We ran r2SCAN meta-GGA on P on Al's site in α-Al2O3 in R-3c (charge 0, atom: P with 3 O at 1.73 Å, part of the defect) and found that its ground-state partial charge on phosphorus from Bader analysis is 2.13 e.
When a single gas-phase pair of neutral He and Bi atoms (lowest electronic state found, interaction energy divided by the bare nuclear Coulomb repulsion) is calculated with scalar-relativistic r²SCAN (remark: not checked against measurements; lacks spin-orbit coupling, which matters here), the screening function at an interatomic distance of 1.2 Å is 0.00664, the screening function at an interatomic distance of 1.3 Å is 0.00495, the screening function at an interatomic distance of 1.4 Å is 0.00377, the screening function at an interatomic distance of 1.5 Å is 0.00295, the screening function at an interatomic distance of 1.6 Å is 0.00240 and the screening function at an interatomic distance of 1.8 Å is 0.00180.
We ran transition-state theory with Eckart tunneling on PW6B95-D3(BJ)//ωB97X-D3(BJ) on gas-phase ligand exchange between SiCl(CH3)3 and SiH3N(CH3)2 to give Si(CH3)3(N(CH3)2) and SiH3Cl (remark: not checked against measurements) and found that its log10 of the bimolecular rate constant in cm³/(molecule·s) at 100 °C (high-pressure limit) is -32.4, its log10 of the bimolecular rate constant in cm³/(molecule·s) at 200 °C (high-pressure limit) is -29.1, its log10 of the bimolecular rate constant in cm³/(molecule·s) at 300 °C (high-pressure limit) is -26.9 and its log10 of the bimolecular rate constant in cm³/(molecule·s) at 400 °C (high-pressure limit) is -25.3.
We ran RPBE//rev-vdW-DF2 on Ti(HCl)NCl3(ads) on TiN(100) with N/Ti termination (remark: the same calculation in rev-vdW-DF2 missed its lab check; some starts fell apart, so it may be short-lived) and found that its formation energy (reference phases: Ti(s), HCl(g), NH3(g), H2(g)) is -4.94 eV.
We ran ωB97X-D3(BJ) on the transition state of the gas-phase reaction HfI4 + SiH3OH → Hf(OSiH3)I3 + HI (singlet path; second reactant: a molecular model of a lone silanol, in its smallest model; surface modeled: silica) and found that its modulus of the imaginary frequency ω‡ is 718 cm-1 and its sum of Hirshfeld atomic charges Σq over the fragment from reactant 1 is 0.07 e.
When ReCl4⁻ formation by gas-phase elimination of atomic Cl from ReCl5⁻ is calculated with ωB97M-V//ωB97X-D3(BJ) (remark: not checked against measurements; far from the other functionals), the energy change on dissociation at 0 K is 2.95 eV.
When dissociative electron capture by gaseous SiH2(NH2)2 to give SiH(NH2)2 + H⁻ is calculated with B2GP-PLYP-D3(BJ)//ωB97X-D3(BJ) (remark: not checked against measurements), the Eth (thermochemical, 0 K) is 3.37 eV.
We ran r²SCAN+rVV10 on the band of the skeletal bend at C bonded to C and two O (mixed with the skeletal bend at Hf bonded to seven O; symmetric C-F stretch of CF bonded to C and two F; the higher in wavenumber of 2 such; one mode per cell) at the reacting site after the step OH* + CF3COOH → O2CCF3* + H2O on hydroxylated monoclinic HfO2(-111) slab carrying 2.3 bridging and 2.3 terminal OH groups per square nanometer (cell covering 1.3 square nanometres) (remark: the product may have lower forms) and found that its contribution of the assigned motion to the band is 42 %.